Computed values

SevenNet-0 (machine-learned potential) run on LiAlSn2O6 (No. 123) finished: E_form = -1.3 eV atom⁻¹
PBEsol run on Sc2InBN4 (R-3m) finished: E_form = -0.6 eV atom⁻¹
PBE run on Cu2AlN2I (I-4m2) finished: E_form = 0.0 eV atom⁻¹
PBE+D3 run on Al2AsP (P3m1) finished: E_form = -0.5 eV atom⁻¹
MACE-MPA-0 (machine-learned potential) run on RbMgHBr2 (No. 47) finished: E_form = -1.3 eV atom⁻¹
PBE run on TaTi3O8 (C222) finished: E_form = -3.0 eV atom⁻¹
PBE run on SnSi3Ge4 (No. 156) finished: E_form = 0.1 eV atom⁻¹
PET-OMat-S (machine-learned potential) run on 1T-NbSe2 (remark: doubtful: it includes the strain energy of another functional's geometry) finished: E_form = -0.8 eV atom⁻¹
PBE run on WSiC2 (No. 115) finished: E_form = 0.4 eV atom⁻¹
PBE run on In2Ga2N3Sb (No. 156) (remark: doubtful: it includes the strain energy of another functional's geometry) finished: E_form = 0.0 eV atom⁻¹
PET-MAD-S 1.6 (machine-learned potential) run on HfSi (No. 63) (remark: doubtful: it relaxed to a cell whose proportions differ from the given one's by over 8%) finished: E_form = -0.5 eV atom⁻¹; vs experiment: HfSi (Pnma): formation enthalpy -34 kcal/mol (298 K, listed as formation energy)
PBEsol run on CdHgSnTe4 (No. 82) finished: E_form = -0.2 eV atom⁻¹
PET-OMAD-S (machine-learned potential) run on Nb4AsP3 (No. 43) finished: E_form = -1.0 eV atom⁻¹
revPBE run on Au2In3Sn (R-3m), R-3m order with 25% unlike pairs (remark: doubtful: it includes the strain energy of another functional's geometry) finished: E_form = -0.2 eV atom⁻¹
PBEsol run on In8P3As5 (No. 160) finished: E_form = -0.2 eV atom⁻¹
r²SCAN+D3(BJ) run on CdSnO2 (No. 11) finished: E_form = -1.3 eV atom⁻¹
LDA run on ZnPb4SSe4 (No. 107) finished: E_form = -0.5 eV atom⁻¹
PBE run on Nb3AsP2 (Cm), Cm order with 25% unlike pairs finished: E_form = -0.9 eV atom⁻¹
PET-OMat-S (machine-learned potential) run on CaSi6 (Cmcm) finished: E_form = -0.1 eV atom⁻¹
rev-vdW-DF2 run on NbMoSe2Te2 (No. 187) finished: E_form = -0.6 eV atom⁻¹
rev-vdW-DF2 run on VWSe2S2 (No. 156) finished: E_form = -0.7 eV atom⁻¹
r²SCAN run on BaSrZr2O6 (No. 225) finished: E_form = -3.6 eV atom⁻¹
MACE-MPA-0+D3(BJ) (machine-learned potential) run on InGaPAs (No. 8) finished: E_form = -0.2 eV atom⁻¹
RPBE run on In3AlBi4 (No. 156) finished: E_form = 0.0 eV atom⁻¹